Simulation summary

Calculations on tetragonal Hf2TaNi (P4/mmm, No. 123) with r²SCAN yield an interband ε2 (0.5 eV) of 70, an interband ε2 (0.75 eV) of 65, an interband ε2 (1 eV) of 48, an interband ε2 (1.25 eV) of 46, an interband ε2 (1.5 eV) of 41 and an interband ε2 (2 eV) of 27. Calculations on orthorhombic ScCu6Al6 (Immm, No. 71) with r²SCAN yield an interband ε2 (0.5 eV) of 66, an interband ε2 (0.75 eV) of 43, an interband ε2 (1 eV) of 29, an interband ε2 (1.25 eV) of 30, an interband ε2 (1.5 eV) of 26 and an interband ε2 (2 eV) of 20. Calculations on orthorhombic Ba3Pd2Sn7 (Cmmm, No. 65) with r²SCAN yield an interband ε2 (0.5 eV) of 60, an interband ε2 (0.75 eV) of 37, an interband ε2 (1 eV) of 34, an interband ε2 (1.25 eV) of 26, an interband ε2 (1.5 eV) of 19 and an interband ε2 (2 eV) of 15. With r²SCAN, we obtain for monoclinic Y2Zn2Ga (C2/m, No. 12) an interband ε2 (3 eV) of 10 and an interband ε2 (5 eV) of 8.8.